crystal & symmetry & theory & result \\
\hline
KMgAs & P4/nmm, no. 129 & r2SCAN+rVV10 & root-mean-square displacement of K along one axis at 0 K 0.064 Å; root-mean-square displacement of Mg along one axis at 0 K 0.058 Å; root-mean-square displacement of As along one axis at 0 K 0.044 Å \\
NdNi₂Al₃ & P6/mmm, no. 191 & DFT-r2SCAN & root-mean-square displacement of Nd along one axis at 0 K 0.033 Å; root-mean-square displacement of Ni along one axis at 0 K 0.047 Å; root-mean-square displacement of Al along one axis at 0 K 0.050 Å \\
wurtz-stannite AgCd₂GaS₄ & - & DFT-r2SCAN & root-mean-square displacement of Ag along one axis at 0 K 0.055 Å; root-mean-square displacement of Cd along one axis at 0 K 0.047 Å; root-mean-square displacement of Ga along one axis at 0 K 0.044 Å; root-mean-square displacement of S along one axis at 0 K 0.053 Å \\
orthorhombic CoTe2 & Pnnm & DFT-r2SCAN & root-mean-square displacement of Co along one axis at 0 K 0.042 Å; root-mean-square displacement of Te along one axis at 0 K 0.035 Å \\
B2 TiCo & Pm3̄m, no. 221 & DFT-r2SCAN & root-mean-square displacement of Ti along one axis at 0 K 0.041 Å; root-mean-square displacement of Co along one axis at 0 K 0.041 Å \\
rock salt cesium hydride & - & r2SCAN+rVV10 & root-mean-square displacement of Cs along one axis at 0 K 0.056 Å; root-mean-square displacement of H along one axis at 0 K 0.179 Å \\
NiGeTeO6 & P-31c & r2SCAN+U & root-mean-square displacement of Ni along one axis at 0 K 0.041 Å; root-mean-square displacement of Ge along one axis at 0 K 0.033 Å; root-mean-square displacement of Te along one axis at 0 K 0.028 Å; root-mean-square displacement of O along one axis at 0 K 0.050 Å \\
K3SbSe4 & R3c & r2SCAN+rVV10 & root-mean-square displacement of K along one axis at 0 K 0.072 Å; root-mean-square displacement of Sb along one axis at 0 K 0.041 Å; root-mean-square displacement of Se along one axis at 0 K 0.053 Å \\
ordered SrTe₀.₈Se₀.₂ & I4/mmm, no. 139 & r2SCAN+rVV10 & root-mean-square displacement of Sr along one axis at 0 K 0.045 Å; root-mean-square displacement of Te along one axis at 0 K 0.040 Å; root-mean-square displacement of Se along one axis at 0 K 0.048 Å \\
Ba7Br2Cl12 & P-6 & r2SCAN+rVV10 & root-mean-square displacement of Ba along one axis at 0 K 0.043 Å; root-mean-square displacement of Br along one axis at 0 K 0.064 Å; root-mean-square displacement of Cl along one axis at 0 K 0.060 Å \\
Nb₂PS₁₀ & P2₁2₁2, no. 18 & r2SCAN+rVV10 & root-mean-square displacement of Nb along one axis at 0 K 0.037 Å; root-mean-square displacement of P along one axis at 0 K 0.049 Å; root-mean-square displacement of S along one axis at 0 K 0.056 Å \\
TaPd & P4/nmm, no. 129 & DFT-r2SCAN & root-mean-square displacement of Ta along one axis at 0 K 0.028 Å; root-mean-square displacement of Pd along one axis at 0 K 0.035 Å \\
Tl₂MnGeTe₄ & I4̄2m, no. 121 & r2SCAN+rVV10 & root-mean-square displacement of Tl along one axis at 0 K 0.051 Å; root-mean-square displacement of Mn along one axis at 0 K 0.056 Å; root-mean-square displacement of Ge along one axis at 0 K 0.045 Å; root-mean-square displacement of Te along one axis at 0 K 0.044 Å \\
Mg2CdZn2Te5 & I-4m2 & r2SCAN+rVV10 & root-mean-square displacement of Mg along one axis at 0 K 0.063 Å; root-mean-square displacement of Cd along one axis at 0 K 0.047 Å; root-mean-square displacement of Zn along one axis at 0 K 0.052 Å; root-mean-square displacement of Te along one axis at 0 K 0.042 Å \\
ScCuSi & P-62m & DFT-r2SCAN & root-mean-square displacement of Sc along one axis at 0 K 0.043 Å; root-mean-square displacement of Cu along one axis at 0 K 0.044 Å; root-mean-square displacement of Si along one axis at 0 K 0.047 Å \\
LiAlSi & F4̄3m, no. 216 & DFT-r2SCAN & root-mean-square displacement of Li along one axis at 0 K 0.088 Å; root-mean-square displacement of Al along one axis at 0 K 0.052 Å; root-mean-square displacement of Si along one axis at 0 K 0.050 Å \\
ordered Ba₀.₂₅Ca₀.₇₅F₂ & Pm3̄m, no. 221 & DFT-r2SCAN & root-mean-square displacement of Ba along one axis at 0 K 0.035 Å; root-mean-square displacement of Ca along one axis at 0 K 0.049 Å; root-mean-square displacement of F along one axis at 0 K 0.065 Å \\
GaTe (gallium telluride) & R3m, no. 160 & r2SCAN+rVV10 & root-mean-square displacement of Ga along one axis at 0 K 0.046 Å; root-mean-square displacement of Te along one axis at 0 K 0.041 Å \\
RbSmTe₂ & R3̄m, no. 166 & r2SCAN+rVV10 & root-mean-square displacement of Rb along one axis at 0 K 0.053 Å; root-mean-square displacement of Sm along one axis at 0 K 0.039 Å; root-mean-square displacement of Te along one axis at 0 K 0.041 Å \\
CaCo2F6 & P-31m & r2SCAN+U & root-mean-square displacement of Ca along one axis at 0 K 0.048 Å; root-mean-square displacement of Co along one axis at 0 K 0.043 Å; root-mean-square displacement of F along one axis at 0 K 0.065 Å \\
NaCdVO4 & Cmcm & DFT-r2SCAN & root-mean-square displacement of Na along one axis at 0 K 0.075 Å; root-mean-square displacement of Cd along one axis at 0 K 0.039 Å; root-mean-square displacement of V along one axis at 0 K 0.039 Å; root-mean-square displacement of O along one axis at 0 K 0.064 Å \\
CsEr₂Ag₃Te₅ & Cmcm, no. 63 & r2SCAN+rVV10 & root-mean-square displacement of Cs along one axis at 0 K 0.048 Å; root-mean-square displacement of Ag along one axis at 0 K 0.051 Å; root-mean-square displacement of Er along one axis at 0 K 0.039 Å; root-mean-square displacement of Te along one axis at 0 K 0.040 Å \\
WZ indium phosphide & - & r2SCAN+rVV10 & root-mean-square displacement of In along one axis at 0 K 0.041 Å; root-mean-square displacement of P along one axis at 0 K 0.049 Å \\
KLa₂TaO₆ & C2/m, no. 12 & DFT-r2SCAN & root-mean-square displacement of K along one axis at 0 K 0.057 Å; root-mean-square displacement of La along one axis at 0 K 0.032 Å; root-mean-square displacement of Ta along one axis at 0 K 0.028 Å; root-mean-square displacement of O along one axis at 0 K 0.059 Å \\